the second transition state in the aqueous cleavage of the Nb-O bond of NbO(OH)2-ONbO(OH)2 (a cluster model of Nb2O5) by HF2⁻ (3 further explicit waters, etchant at 1 mol/L, a path on which the metal first binds the new group; at this point: Nb-F forms) was studied in B3LYP-D4/C-PCM, where its Nb-O bond distance (bond to the leaving group) equals 1.930 Å, its magnitude of the imaginary wavenumber equals 100 cm^-1, its bond-forming Nb–F distance equals 3.041 Å and its forming bond–leaving group bond angle equals 82 deg. Within r²SCAN+rVV10, monolayer NbOCl2 in the NbOI2 structure (at -4% biaxial strain, relaxed from a polar start) (remark: not checked against measurements; it has no polar well) is found to have a Nb-O distance (Nb with 6 neighbors) of 1.87 Å, a length of the shortest Nb–Cl bond at the 6-coordinated Nb site of 2.44 Å and a max d(Nb-Cl) for CN(Nb) = 6 of 2.52 Å. Within ωB97X-D3(BJ), gaseous Nb(O)Me⁺ (doublet, cation of: methyloxoniobium) is found to have a distance between Nb and O of 1.643 Å, a distance between Nb and C of 2.106 Å and a bond angle ∠(C–Nb–O) of 107 deg. Within ωB97X-D3(BJ), an intermediate of the gas-phase ligand exchange Nb(CH3O)5 + AlH3 → NbH(CH3O)4 + AlH2(CH3O) (singlet, with both the old and the new bonds) is found to have a r_Nb–O (bond cleaved in the reaction) of 2.16 Å, a niobium-oxygen bond order from Mayer analysis for the bond that the reaction breaks of 0.38, a r_Al–H (bond cleaved in the reaction) of 1.69 Å, an aluminum-hydrogen bond order from Mayer analysis for the bond that the reaction breaks of 0.55, a Nb-H internuclear distance for the bond formed in going from reactants to products of 2.03 Å and a Nb-H Mayer bond order (bond formed by the reaction) of 0.41. Within ωB97X-D3(BJ), gaseous NbOBr⁺ (doublet, cation of: bromooxoniobium) is found to have a distance between Nb and O of 1.641 Å, a distance between Nb and Br of 2.358 Å and a bond angle ∠(Br–Nb–O) of 110 deg. Within ωB97X-D3(BJ), gaseous Nb(OMe) (name: methoxoniobium) is found to have a distance between Nb and O of 1.895 Å. gaseous Nb(O)Me3⁺ (doublet, cation of: trimethyloxoniobium) was studied in ωB97X-D3(BJ), where its distance between Nb and O equals 1.659 Å, its center-to-ligand d_min(Nb–C) equals 2.095 Å, its longest center-to-ligand Nb–C distance equals 2.473 Å, its smallest C–Nb–C bond angle equals 109 deg, its maximum C-Nb-C angle equals 116 deg and its min ∠C-Nb-O equals 103 deg.